First-principles data

Sr2NF in Fd-3m, strontium vacancy (V_Sr), optimal growth conditions for forming the defect by r2SCAN with HSE06 band edges => formation energy at the VBM for charge state +4 -0.21 eV, formation energy at the VBM for charge state +3 0.39 eV, formation energy at the VBM for charge state +2 1.22 eV, formation energy at the VBM for charge state +1 2.10 eV, formation energy at the VBM for charge state 0 4.14 eV, formation energy at the VBM for charge state -1 4.42 eV
CuAl3As2Se2 in P-4m2, copper vacancy (V_Cu), optimal growth conditions for forming the defect by r2SCAN with HSE06 band edges => formation energy at the VBM for charge state 0 0.90 eV, formation energy at the VBM for charge state -1 1.04 eV
LaCuTeS in P21/c, fluorine replacing tellurium (F_Te), optimal growth conditions for forming the defect by r2SCAN with HSE06 band edges => formation energy at the VBM for charge state +1 1.75 eV, formation energy at the VBM for charge state 0 2.80 eV, formation energy at the VBM for charge state -1 4.04 eV
YWN3 in C2/c, tungsten interstitial (W_i), optimal growth conditions for forming the defect by r2SCAN with HSE06 band edges (remark: further charges may be stable) => formation energy at the VBM for charge state 0 3.33 eV
ordered In0.125Ga0.875As in F-43m, arsenic interstitial (As_i), optimal growth conditions for forming the defect by r2SCAN with HSE06 band edges => formation energy at the VBM for charge state +1 2.55 eV, formation energy at the VBM for charge state 0 3.31 eV, formation energy at the VBM for charge state -1 4.18 eV
NaCdAs in Pnma, arsenic interstitial (As_i), optimal growth conditions for forming the defect by r2SCAN with HSE06 band edges (remark: further charges may be stable) => formation energy at the VBM for charge state +1 1.89 eV, formation energy at the VBM for charge state 0 2.10 eV, formation energy at the VBM for charge state -1 2.46 eV
GaAl2N3 in Cm, Ga vacancy, site 2a at 0.33 0 0.66, in the growth that favours it most by r2SCAN with HSE06 band edges => formation energy at the VBM for charge state +3 4.34 eV, formation energy at the VBM for charge state +2 5.68 eV, formation energy at the VBM for charge state 0 7.09 eV, formation energy at the VBM for charge state -1 9.08 eV, formation energy at the VBM for charge state -2 11.42 eV, formation energy at the VBM for charge state -3 14.54 eV
wurtzite GaAs in P63mc, Zn on Ga's site, in the growth that favours it most by r2SCAN with HSE06 band edges => formation energy at the VBM for charge state 0 0.39 eV, formation energy at the VBM for charge state -1 0.43 eV